Simulation summary

CoSrN in P4/mmm, temperature: 300 / Boltzmann equation in the hybrid HSE06 / average fractional linewidth Γ/ω at T = 300 K from the HSE06 phonon BTE 1.46 % / ratio of coherences' conductivity κC to total lattice thermal conductivity at 300 K (Boltzmann equation, HSE06) 0.50 %
Cs₂Te₃ in Pnma / Boltzmann equation in the hybrid HSE06 / average fractional linewidth Γ/ω at T = 300 K from the HSE06 phonon BTE 7.22 %
UVB₂O₆ in R-3, temperature: 300, grain: 50 / Boltzmann equation in the hybrid HSE06 / average fractional linewidth Γ/ω at T = 300 K from the HSE06 phonon BTE 1.83 % / ratio of coherences' conductivity κC to total lattice thermal conductivity at 300 K (Boltzmann equation, HSE06) 3.37 %
Zn₂SbI in I-42d, temperature: 300 / Boltzmann equation in the hybrid HSE06 / average fractional linewidth Γ/ω at T = 300 K from the HSE06 phonon BTE 16.23 %
PtCuF₆ in P-1, temperature: 300 / Boltzmann equation in the hybrid HSE06 / average fractional linewidth Γ/ω at T = 300 K from the HSE06 phonon BTE 4.86 % / ratio of coherences' conductivity κC to total lattice thermal conductivity at 300 K (Boltzmann equation, HSE06) 11.96 %
gadolinium aluminate perovskite, temperature: 300 / Boltzmann equation in the hybrid HSE06 / average fractional linewidth Γ/ω at T = 300 K from the HSE06 phonon BTE 1.79 % / ratio of coherences' conductivity κC to total lattice thermal conductivity at 300 K (Boltzmann equation, HSE06) 6.47 %
Pd₄NiO₅ in P4₂/m, temperature: 300 / Boltzmann equation in the hybrid HSE06 / average fractional linewidth Γ/ω at T = 300 K from the HSE06 phonon BTE 0.41 % / ratio of coherences' conductivity κC to total lattice thermal conductivity at 300 K (Boltzmann equation, HSE06) 0.49 %
ThVB₂O₆ in R-3, temperature: 300, grain: 50 / Boltzmann equation in the hybrid HSE06 / average fractional linewidth Γ/ω at T = 300 K from the HSE06 phonon BTE 3.12 % / ratio of coherences' conductivity κC to total lattice thermal conductivity at 300 K (Boltzmann equation, HSE06) 8.59 %
Cs₃NiO₄ in P-1, temperature: 300 / Boltzmann equation in the hybrid HSE06 / average fractional linewidth Γ/ω at T = 300 K from the HSE06 phonon BTE 8.88 %
MoAs2Te2 in P3m1, temperature: 300 / Boltzmann equation in the hybrid HSE06+D3 (remark: relaxed again to a c axis 12% shorter than its try's) / average fractional linewidth Γ/ω at T = 300 K from the HSE06 phonon BTE 0.47 % / ratio of coherences' conductivity κC to total lattice thermal conductivity at 300 K (Boltzmann equation, HSE06) 0.49 %
CuMgPt2O6 in Cmmm, temperature: 300 / Boltzmann equation in the hybrid HSE06 / average fractional linewidth Γ/ω at T = 300 K from the HSE06 phonon BTE 1.39 % / ratio of coherences' conductivity κC to total lattice thermal conductivity at 300 K (Boltzmann equation, HSE06) 0.95 %
NdCrB₂O₆ in R-3, temperature: 300 / Boltzmann equation in the hybrid HSE06 / average fractional linewidth Γ/ω at T = 300 K from the HSE06 phonon BTE 1.94 % / ratio of coherences' conductivity κC to total lattice thermal conductivity at 300 K (Boltzmann equation, HSE06) 5.43 %